Relaxed structures from a DFT study of these cases:
- a 2-atom Co cluster on bare Ge(100), with buckled dimers (p(2×2))
- a single Co adatom on bare Ge(100), with buckled dimers (p(2×2))
- a 3-atom Co cluster on bare Ge(100), with buckled dimers (p(2×2))

They can include metastable forms and reference structures, such as a clean host or a free molecule. Learned potentials proposed many of the starting structures, and made any amorphous part.

A slab (CoGe56H16, net moment 1 μB), relaxed in r2SCAN+rVV10 with the first 32 atoms held:
73
Lattice="11.3135 0 0 0 11.3135 0 0 0 28.2" pbc="T T F"
H 3.683 0.842 2.007
H 9.322 0.855 2
H 4.815 1.974 2.007
H 10.459 1.992 2
H 0.855 3.665 2
H 6.499 3.683 2.007
H 1.992 4.802 2
H 7.63 4.815 2.007
H 3.665 6.512 2
H 9.34 6.499 2.007
H 4.802 7.648 2
H 10.472 7.63 2.007
H 0.842 9.34 2.007
H 6.512 9.322 2
H 1.974 10.472 2.007
H 7.648 10.459 2
Ge 2.828 0 2.938
Ge 8.485 0 2.938
Ge 0 2.828 2.938
Ge 5.657 2.828 2.938
Ge 2.828 5.657 2.938
Ge 8.485 5.657 2.938
Ge 0 8.485 2.938
Ge 5.657 8.485 2.938
Ge 1.414 1.414 4.352
Ge 7.071 1.414 4.352
Ge 4.243 4.242 4.352
Ge 9.899 4.242 4.352
Ge 1.414 7.071 4.352
Ge 7.071 7.071 4.352
Ge 4.243 9.899 4.352
Ge 9.899 9.899 4.352
Ge 2.805 2.847 5.743
Ge 5.696 11.275 5.743
Ge 11.276 0.043 5.765
Ge 8.526 2.795 5.762
Ge 0 5.639 5.785
Ge 5.616 5.711 5.754
Ge 2.857 8.466 5.756
Ge 8.472 8.477 5.79
Ge 4.211 1.36 7.036
Ge 6.997 4.192 7.031
Ge 1.427 9.924 7.067
Ge 1.435 4.247 7.23
Ge 9.875 7.034 7.171
Ge 7.107 9.922 7.245
Ge 9.904 1.432 7.296
Ge 4.257 7.108 7.271
Ge 5.61 2.75 8.402
Ge 11.291 8.568 8.432
Ge 2.842 11.299 8.478
Ge 0.065 2.847 8.719
Ge 2.799 5.708 8.676
Ge 5.678 8.55 8.713
Ge 8.517 11.299 8.744
Ge 8.152 5.311 8.84
Co 9.744 6.861 9.562
Ge 6.942 1.434 9.991
Ge 4.365 4.278 9.951
Ge 1.253 7.097 10.041
Ge 1.448 1.293 10.052
Ge 10.02 9.858 10.1
Ge 4.311 10.092 10.086
Ge 10.209 4.463 10.212
Ge 7.345 7.395 10.154
Ge 8.063 3.474 10.845
Ge 2.125 9.25 10.811
Ge 3.601 2.149 10.853
Ge 6.399 5.256 10.962
Ge 0.444 10.918 11.638
Ge 5.314 0.486 11.686
Ge 9.081 8.17 11.719
Ge 10.921 6.277 11.782

A slab (CoGe56H16, net moment 1 μB), relaxed in PBEsol with the first 32 atoms held:
73
Lattice="11.3135 0 0 0 11.3135 0 0 0 28.2" pbc="T T F"
H 3.683 0.842 2.007
H 9.322 0.855 2
H 4.815 1.974 2.007
H 10.459 1.992 2
H 0.855 3.665 2
H 6.499 3.683 2.007
H 1.992 4.802 2
H 7.63 4.815 2.007
H 3.665 6.512 2
H 9.34 6.499 2.007
H 4.802 7.648 2
H 10.472 7.63 2.007
H 0.842 9.34 2.007
H 6.512 9.322 2
H 1.974 10.472 2.007
H 7.648 10.459 2
Ge 2.828 0 2.938
Ge 8.485 0 2.938
Ge 0 2.828 2.938
Ge 5.657 2.828 2.938
Ge 2.828 5.657 2.938
Ge 8.485 5.657 2.938
Ge 0 8.485 2.938
Ge 5.657 8.485 2.938
Ge 1.414 1.414 4.352
Ge 7.071 1.414 4.352
Ge 4.243 4.242 4.352
Ge 9.899 4.242 4.352
Ge 1.414 7.071 4.352
Ge 7.071 7.071 4.352
Ge 4.243 9.899 4.352
Ge 9.899 9.899 4.352
Ge 5.697 11.279 5.745
Ge 11.269 0.051 5.77
Ge 2.818 2.834 5.751
Ge 8.521 2.797 5.771
Ge 0 5.639 5.791
Ge 5.611 5.716 5.76
Ge 2.862 8.459 5.759
Ge 8.471 8.473 5.792
Ge 6.988 4.196 7.049
Ge 4.212 1.341 7.069
Ge 1.411 9.906 7.064
Ge 1.448 4.243 7.223
Ge 9.822 6.985 7.184
Ge 7.113 9.932 7.241
Ge 9.906 1.443 7.313
Ge 4.261 7.113 7.288
Ge 11.243 8.555 8.41
Ge 5.597 2.76 8.459
Ge 2.822 11.264 8.51
Ge 0.081 2.862 8.725
Ge 2.792 5.71 8.683
Ge 5.699 8.561 8.72
Ge 8.512 11.306 8.756
Ge 8.163 5.311 8.865
Co 9.773 6.876 9.569
Ge 6.961 1.451 10.031
Ge 4.386 4.342 10.007
Ge 1.215 7.109 10.008
Ge 1.465 1.309 10.068
Ge 7.444 7.452 10.126
Ge 10.022 9.857 10.106
Ge 4.356 10.105 10.125
Ge 10.264 4.546 10.193
Ge 3.654 2.167 10.83
Ge 2.131 9.283 10.784
Ge 8.116 3.504 10.879
Ge 6.451 5.32 10.999
Ge 5.334 0.511 11.732
Ge 0.457 10.926 11.658
Ge 10.946 6.323 11.822
Ge 9.129 8.183 11.76

A slab (CoGe56H16, net moment 1 μB), relaxed in rev-vdW-DF2 with the first 32 atoms held:
73
Lattice="11.3135 0 0 0 11.3135 0 0 0 28.2" pbc="T T F"
H 3.683 0.842 2.007
H 9.322 0.855 2
H 4.815 1.974 2.007
H 10.459 1.992 2
H 0.855 3.665 2
H 6.499 3.683 2.007
H 1.992 4.802 2
H 7.63 4.815 2.007
H 3.665 6.512 2
H 9.34 6.499 2.007
H 4.802 7.648 2
H 10.472 7.63 2.007
H 0.842 9.34 2.007
H 6.512 9.322 2
H 1.974 10.472 2.007
H 7.648 10.459 2
Ge 2.828 0 2.938
Ge 8.485 0 2.938
Ge 0 2.828 2.938
Ge 5.657 2.828 2.938
Ge 2.828 5.657 2.938
Ge 8.485 5.657 2.938
Ge 0 8.485 2.938
Ge 5.657 8.485 2.938
Ge 1.414 1.414 4.352
Ge 7.071 1.414 4.352
Ge 4.243 4.242 4.352
Ge 9.899 4.242 4.352
Ge 1.414 7.071 4.352
Ge 7.071 7.071 4.352
Ge 4.243 9.899 4.352
Ge 9.899 9.899 4.352
Ge 11.272 0.049 5.8
Ge 2.815 2.838 5.772
Ge 8.52 2.8 5.802
Ge 11.302 5.647 5.828
Ge 5.62 5.708 5.792
Ge 2.863 8.458 5.783
Ge 8.476 8.467 5.829
Ge 5.691 11.283 5.775
Ge 4.216 1.364 7.122
Ge 7.005 4.204 7.129
Ge 1.434 9.92 7.121
Ge 1.442 4.241 7.268
Ge 9.832 6.997 7.279
Ge 4.26 7.106 7.333
Ge 7.107 9.93 7.288
Ge 9.9 1.44 7.364
Ge 5.602 2.763 8.546
Ge 11.267 8.575 8.506
Ge 2.844 11.279 8.588
Ge 0.079 2.857 8.799
Ge 2.793 5.699 8.754
Ge 5.693 8.555 8.789
Ge 8.503 11.302 8.831
Ge 8.167 5.306 8.996
Co 9.785 6.884 9.698
Ge 6.948 1.429 10.145
Ge 4.372 4.33 10.121
Ge 1.215 7.083 10.121
Ge 1.442 1.289 10.178
Ge 10.009 9.856 10.215
Ge 4.342 10.085 10.228
Ge 10.282 4.522 10.332
Ge 7.423 7.462 10.252
Ge 3.625 2.157 11.011
Ge 8.114 3.482 11.048
Ge 2.108 9.256 10.961
Ge 6.428 5.321 11.174
Ge 0.412 10.943 11.838
Ge 5.349 0.463 11.899
Ge 9.104 8.199 11.923
Ge 10.965 6.304 11.988

A slab (Co2Ge56H16), relaxed in r2SCAN+rVV10 with the first 32 atoms held:
74
Lattice="11.3135 0 0 0 11.3135 0 0 0 28.2" pbc="T T F"
H 3.683 0.842 2.007
H 9.322 0.855 2
H 4.815 1.974 2.007
H 10.459 1.992 2
H 0.855 3.665 2
H 6.499 3.683 2.007
H 1.992 4.802 2
H 7.63 4.815 2.007
H 3.665 6.512 2
H 9.34 6.499 2.007
H 4.802 7.648 2
H 10.472 7.63 2.007
H 0.842 9.34 2.007
H 6.512 9.322 2
H 1.974 10.472 2.007
H 7.648 10.459 2
Ge 2.828 0 2.938
Ge 8.485 0 2.938
Ge 0 2.828 2.938
Ge 5.657 2.828 2.938
Ge 2.828 5.657 2.938
Ge 8.485 5.657 2.938
Ge 0 8.485 2.938
Ge 5.657 8.485 2.938
Ge 1.414 1.414 4.352
Ge 7.071 1.414 4.352
Ge 4.243 4.242 4.352
Ge 9.899 4.242 4.352
Ge 1.414 7.071 4.352
Ge 7.071 7.071 4.352
Ge 4.243 9.899 4.352
Ge 9.899 9.899 4.352
Ge 5.658 0.017 5.725
Ge 2.796 2.861 5.75
Ge 11.273 0.032 5.753
Ge 8.514 2.775 5.76
Ge 0.005 5.687 5.795
Ge 5.638 5.667 5.761
Ge 2.871 8.426 5.753
Ge 8.492 8.48 5.795
Ge 1.477 9.944 7.016
Ge 4.265 1.468 7.078
Ge 7.035 4.177 7.068
Ge 1.4 4.246 7.236
Ge 9.909 7.079 7.234
Ge 7.046 9.943 7.164
Ge 9.873 1.37 7.292
Ge 4.223 7.021 7.277
Ge 2.852 0.055 8.402
Ge 8.579 5.42 8.404
Ge 5.624 2.861 8.517
Ge 5.632 8.548 8.601
Ge 0.013 2.8 8.689
Ge 8.381 11.291 8.724
Ge 2.801 5.604 8.759
Ge 0.311 8.934 8.864
Ge 7.521 7.366 9.581
Co 10.045 7.408 9.585
Ge 1.559 1.386 10.002
Ge 4.099 9.897 9.998
Ge 7.066 1.575 10.067
Ge 4.215 4.084 10.129
Ge 1.063 6.808 10.083
Ge 9.496 9.626 10.237
Ge 9.927 4.084 10.277
Ge 4.894 0.735 10.84
Co 8.328 5.635 10.75
Ge 0.349 10.68 10.841
Ge 2.039 8.893 10.965
Ge 6.318 4.911 11.216
Ge 3.179 2.357 11.697
Ge 8.088 3.122 11.829
Ge 10.707 6.021 11.807
Ge 8.837 7.746 11.91

A slab (Co2Ge56H16), relaxed in PBEsol with the first 32 atoms held:
74
Lattice="11.3135 0 0 0 11.3135 0 0 0 28.2" pbc="T T F"
H 3.683 0.842 2.007
H 9.322 0.855 2
H 4.815 1.974 2.007
H 10.459 1.992 2
H 0.855 3.665 2
H 6.499 3.683 2.007
H 1.992 4.802 2
H 7.63 4.815 2.007
H 3.665 6.512 2
H 9.34 6.499 2.007
H 4.802 7.648 2
H 10.472 7.63 2.007
H 0.842 9.34 2.007
H 6.512 9.322 2
H 1.974 10.472 2.007
H 7.648 10.459 2
Ge 2.828 0 2.938
Ge 8.485 0 2.938
Ge 0 2.828 2.938
Ge 5.657 2.828 2.938
Ge 2.828 5.657 2.938
Ge 8.485 5.657 2.938
Ge 0 8.485 2.938
Ge 5.657 8.485 2.938
Ge 1.414 1.414 4.352
Ge 7.071 1.414 4.352
Ge 4.243 4.242 4.352
Ge 9.899 4.242 4.352
Ge 1.414 7.071 4.352
Ge 7.071 7.071 4.352
Ge 4.243 9.899 4.352
Ge 9.899 9.899 4.352
Ge 5.657 0.018 5.73
Ge 11.268 0.039 5.753
Ge 8.516 2.771 5.763
Ge 2.799 2.859 5.755
Ge 5.637 5.667 5.767
Ge 11.31 5.692 5.802
Ge 2.875 8.423 5.754
Ge 8.499 8.476 5.808
Ge 1.462 9.934 7.011
Ge 4.247 1.448 7.097
Ge 7.023 4.161 7.077
Ge 1.399 4.248 7.233
Ge 7.052 9.949 7.17
Ge 9.867 1.363 7.306
Ge 4.224 7.023 7.288
Ge 9.911 7.079 7.272
Ge 2.838 0.022 8.428
Ge 8.611 5.365 8.411
Ge 5.618 2.838 8.542
Ge 5.636 8.555 8.61
Ge 0.021 2.797 8.69
Ge 8.378 11.29 8.749
Ge 2.788 5.612 8.762
Ge 0.291 8.917 8.857
Ge 7.548 7.372 9.558
Co 10.038 7.398 9.634
Ge 1.572 1.396 10.021
Ge 4.117 9.9 10.036
Ge 7.113 1.61 10.117
Ge 4.177 4.069 10.133
Ge 1.032 6.784 10.103
Ge 9.995 4.107 10.32
Ge 9.476 9.613 10.266
Co 8.352 5.628 10.734
Ge 4.909 0.773 10.827
Ge 0.344 10.679 10.832
Ge 2.031 8.883 10.951
Ge 6.332 4.885 11.106
Ge 3.18 2.357 11.739
Ge 8.111 3.198 11.877
Ge 10.668 6.056 11.873
Ge 8.768 7.74 11.929

A slab (Co2Ge56H16), relaxed in rev-vdW-DF2 with the first 32 atoms held:
74
Lattice="11.3135 0 0 0 11.3135 0 0 0 28.2" pbc="T T F"
H 3.683 0.842 2.007
H 9.322 0.855 2
H 4.815 1.974 2.007
H 10.459 1.992 2
H 0.855 3.665 2
H 6.499 3.683 2.007
H 1.992 4.802 2
H 7.63 4.815 2.007
H 3.665 6.512 2
H 9.34 6.499 2.007
H 4.802 7.648 2
H 10.472 7.63 2.007
H 0.842 9.34 2.007
H 6.512 9.322 2
H 1.974 10.472 2.007
H 7.648 10.459 2
Ge 2.828 0 2.938
Ge 8.485 0 2.938
Ge 0 2.828 2.938
Ge 5.657 2.828 2.938
Ge 2.828 5.657 2.938
Ge 8.485 5.657 2.938
Ge 0 8.485 2.938
Ge 5.657 8.485 2.938
Ge 1.414 1.414 4.352
Ge 7.071 1.414 4.352
Ge 4.243 4.242 4.352
Ge 9.899 4.242 4.352
Ge 1.414 7.071 4.352
Ge 7.071 7.071 4.352
Ge 4.243 9.899 4.352
Ge 9.899 9.899 4.352
Ge 5.653 0.022 5.754
Ge 11.274 0.034 5.79
Ge 8.511 2.777 5.795
Ge 2.797 2.859 5.787
Ge 5.64 5.671 5.794
Ge 11.307 5.698 5.833
Ge 2.869 8.427 5.787
Ge 8.497 8.473 5.84
Ge 7.046 4.196 7.146
Ge 1.476 9.942 7.096
Ge 4.269 1.469 7.155
Ge 7.045 9.95 7.218
Ge 1.392 4.249 7.287
Ge 4.222 7.023 7.334
Ge 9.926 7.097 7.342
Ge 9.869 1.369 7.356
Ge 2.866 0.045 8.527
Ge 8.661 5.343 8.546
Ge 5.626 2.876 8.628
Ge 5.628 8.554 8.685
Ge 0.001 2.812 8.778
Ge 2.792 5.61 8.834
Ge 8.369 11.298 8.813
Ge 0.297 8.957 8.99
Ge 7.524 7.342 9.669
Co 10.027 7.401 9.713
Ge 1.567 1.412 10.125
Ge 7.089 1.599 10.21
Ge 1.031 6.777 10.188
Ge 4.112 9.873 10.17
Ge 4.172 4.084 10.258
Ge 9.433 9.622 10.38
Ge 9.991 4.04 10.532
Co 8.345 5.61 10.884
Ge 4.891 0.748 11.005
Ge 0.318 10.698 11.001
Ge 2.023 8.863 11.138
Ge 6.311 4.915 11.333
Ge 3.138 2.383 11.904
Ge 10.708 6.042 12.022
Ge 8.082 3.123 12.051
Ge 8.76 7.736 12.075

A slab (Co3Ge56H16, net moment 1 μB), relaxed in r2SCAN+rVV10 with the first 32 atoms held:
75
Lattice="11.3135 0 0 0 11.3135 0 0 0 28.2" pbc="T T F"
H 3.683 0.842 2.007
H 9.322 0.855 2
H 4.815 1.974 2.007
H 10.459 1.992 2
H 0.855 3.665 2
H 6.499 3.683 2.007
H 1.992 4.802 2
H 7.63 4.815 2.007
H 3.665 6.512 2
H 9.34 6.499 2.007
H 4.802 7.648 2
H 10.472 7.63 2.007
H 0.842 9.34 2.007
H 6.512 9.322 2
H 1.974 10.472 2.007
H 7.648 10.459 2
Ge 2.828 0 2.938
Ge 8.485 0 2.938
Ge 0 2.828 2.938
Ge 5.657 2.828 2.938
Ge 2.828 5.657 2.938
Ge 8.485 5.657 2.938
Ge 0 8.485 2.938
Ge 5.657 8.485 2.938
Ge 1.414 1.414 4.352
Ge 7.071 1.414 4.352
Ge 4.243 4.242 4.352
Ge 9.899 4.242 4.352
Ge 1.414 7.071 4.352
Ge 7.071 7.071 4.352
Ge 4.243 9.899 4.352
Ge 9.899 9.899 4.352
Ge 8.532 2.794 5.727
Ge 2.781 2.858 5.726
Ge 5.631 5.701 5.727
Ge 5.687 11.269 5.727
Ge 11.289 5.704 5.803
Ge 2.785 8.506 5.803
Ge 8.511 8.469 5.802
Ge 0.019 11.284 5.802
Ge 4.227 1.397 6.991
Ge 7.09 4.254 6.991
Ge 9.896 1.411 7.214
Ge 1.41 4.241 7.205
Ge 4.247 7.073 7.205
Ge 10.351 7.547 7.219
Ge 0.942 9.446 7.219
Ge 7.071 9.906 7.214
Ge 5.658 2.826 8.284
Ge 2.795 5.691 8.629
Ge 8.555 11.244 8.65
Ge 0.002 2.826 8.675
Ge 5.659 8.484 8.674
Ge 3.114 0.27 8.832
Ge 8.218 5.366 8.833
Ge 1.054 7.434 9.318
Ge 10.283 9.517 9.423
Co 9.92 7.029 9.521
Co 1.457 9.88 9.521
Ge 7.008 1.48 9.862
Ge 4.322 4.165 9.878
Ge 1.078 1.066 10.095
Ge 10.23 4.575 10.117
Ge 7.42 7.404 10.09
Ge 3.911 9.572 10.117
Ge 4.971 0.392 10.894
Ge 3.229 2.099 10.882
Ge 8.097 3.513 10.902
Ge 6.389 5.255 10.88
Co 0.049 8.438 11.121
Ge 1.708 6.784 11.804
Ge 9.108 8.171 11.873
Ge 0.307 10.692 11.875
Ge 10.591 6.207 12.112
Ge 2.277 9.216 12.113

A slab (Co3Ge56H16), relaxed in PBEsol with the first 32 atoms held:
75
Lattice="11.3135 0 0 0 11.3135 0 0 0 28.2" pbc="T T F"
H 3.683 0.842 2.007
H 9.322 0.855 2
H 4.815 1.974 2.007
H 10.459 1.992 2
H 0.855 3.665 2
H 6.499 3.683 2.007
H 1.992 4.802 2
H 7.63 4.815 2.007
H 3.665 6.512 2
H 9.34 6.499 2.007
H 4.802 7.648 2
H 10.472 7.63 2.007
H 0.842 9.34 2.007
H 6.512 9.322 2
H 1.974 10.472 2.007
H 7.648 10.459 2
Ge 2.828 0 2.938
Ge 8.485 0 2.938
Ge 0 2.828 2.938
Ge 5.657 2.828 2.938
Ge 2.828 5.657 2.938
Ge 8.485 5.657 2.938
Ge 0 8.485 2.938
Ge 5.657 8.485 2.938
Ge 1.414 1.414 4.352
Ge 7.071 1.414 4.352
Ge 4.243 4.242 4.352
Ge 9.899 4.242 4.352
Ge 1.414 7.071 4.352
Ge 7.071 7.071 4.352
Ge 4.243 9.899 4.352
Ge 9.899 9.899 4.352
Ge 8.528 2.793 5.73
Ge 2.783 2.865 5.728
Ge 5.624 5.698 5.728
Ge 5.689 11.273 5.729
Ge 11.29 5.706 5.814
Ge 2.781 8.506 5.814
Ge 8.513 8.473 5.81
Ge 0.015 11.283 5.809
Ge 4.232 1.408 7.002
Ge 7.077 4.247 7.003
Ge 9.889 1.415 7.222
Ge 1.423 4.248 7.213
Ge 4.237 7.058 7.212
Ge 0.945 9.455 7.25
Ge 7.066 9.91 7.222
Ge 10.339 7.538 7.252
Ge 5.665 2.815 8.353
Ge 0.006 2.83 8.668
Ge 2.804 5.68 8.666
Ge 5.653 8.476 8.667
Ge 8.54 11.256 8.663
Ge 3.084 0.253 8.817
Ge 8.224 5.39 8.826
Ge 1.053 7.436 9.249
Ge 10.271 9.519 9.369
Co 9.859 7.025 9.544
Co 1.456 9.932 9.544
Ge 7.015 1.471 9.94
Ge 4.327 4.157 9.95
Ge 1.029 1.034 10.074
Ge 10.297 4.648 10.074
Ge 7.45 7.453 10.073
Ge 3.838 9.502 10.076
Ge 4.913 0.332 10.867
Ge 3.178 2.072 10.91
Ge 8.154 3.57 10.879
Ge 6.411 5.304 10.917
Co 0.055 8.423 11.028
Ge 1.757 6.723 11.773
Ge 9.103 8.296 11.859
Ge 0.183 10.689 11.855
Ge 10.558 6.333 12.065
Ge 2.148 9.236 12.061

A slab (Co3Ge56H16, net moment 0.9 μB), relaxed in rev-vdW-DF2 with the first 32 atoms held:
75
Lattice="11.3135 0 0 0 11.3135 0 0 0 28.2" pbc="T T F"
H 3.683 0.842 2.007
H 9.322 0.855 2
H 4.815 1.974 2.007
H 10.459 1.992 2
H 0.855 3.665 2
H 6.499 3.683 2.007
H 1.992 4.802 2
H 7.63 4.815 2.007
H 3.665 6.512 2
H 9.34 6.499 2.007
H 4.802 7.648 2
H 10.472 7.63 2.007
H 0.842 9.34 2.007
H 6.512 9.322 2
H 1.974 10.472 2.007
H 7.648 10.459 2
Ge 2.828 0 2.938
Ge 8.485 0 2.938
Ge 0 2.828 2.938
Ge 5.657 2.828 2.938
Ge 2.828 5.657 2.938
Ge 8.485 5.657 2.938
Ge 0 8.485 2.938
Ge 5.657 8.485 2.938
Ge 1.414 1.414 4.352
Ge 7.071 1.414 4.352
Ge 4.243 4.242 4.352
Ge 9.899 4.242 4.352
Ge 1.414 7.071 4.352
Ge 7.071 7.071 4.352
Ge 4.243 9.899 4.352
Ge 9.899 9.899 4.352
Ge 8.525 2.8 5.763
Ge 2.788 2.857 5.76
Ge 5.632 5.693 5.761
Ge 11.28 5.711 5.843
Ge 2.778 8.515 5.843
Ge 8.514 8.464 5.842
Ge 0.024 11.281 5.842
Ge 5.682 11.277 5.763
Ge 4.226 1.401 7.086
Ge 7.087 4.255 7.087
Ge 9.886 1.414 7.268
Ge 1.419 4.245 7.252
Ge 4.242 7.061 7.252
Ge 10.336 7.537 7.324
Ge 0.951 9.458 7.323
Ge 7.067 9.915 7.269
Ge 5.682 2.803 8.457
Ge 0.001 2.836 8.739
Ge 2.815 5.669 8.719
Ge 5.649 8.481 8.737
Ge 8.534 11.263 8.74
Ge 3.092 0.257 8.961
Ge 8.229 5.388 8.964
Ge 1.073 7.411 9.412
Ge 10.261 9.537 9.513
Co 9.913 7.047 9.653
Co 1.438 9.884 9.653
Ge 7.025 1.462 10.09
Ge 4.325 4.161 10.069
Ge 1.006 1.038 10.195
Ge 10.319 4.645 10.215
Ge 7.448 7.478 10.192
Ge 3.841 9.483 10.21
Ge 4.93 0.314 11.081
Ge 3.166 2.085 11.092
Ge 8.171 3.556 11.086
Ge 6.4 5.321 11.095
Co 0.049 8.435 11.204
Ge 1.757 6.728 11.941
Ge 9.086 8.306 12.034
Ge 0.177 10.71 12.034
Ge 10.551 6.303 12.28
Ge 2.181 9.245 12.277
